formula	symmetry	method	enthalpy of mixing ΔH_mix from the R3m end members BeZnTe2 and BeZnSe2 [meV per atom]
triclinic ZnBeTeSe	P1, triclinic	MACE-MPA-0 (machine-learned potential)	42.01